Computed values

Q: What does our DFT code (LDA) give for the TiN gate on the HfO2/SiO2 dielectric bilayer (1.8 nm/0.9 nm) with 3 O-plane and 4 contact-plane sites unoccupied and a cap plane containing 1 aluminum and 2 zirconium atoms?
A: The threshold voltage is 0.381 V, the log10 of the gate leakage is -5.51 A/cm², the channel charge is 3.94 10¹²/cm², the effective work function is 4.60 eV and the work of separation is 10.1 J/m².

Task: estimate the VASP (PBE) result for the HKMG stack (TiC metal, 1.8 nm HfO2 high-k, 0.4 nm SiO2 IL) with 1 Al at the cap plane, 2 N at the O plane and 4 Al at the contact plane.
Answer: threshold voltage 0.107 V, channel charge 12.5 10¹²/cm² and effective work function 4.30 eV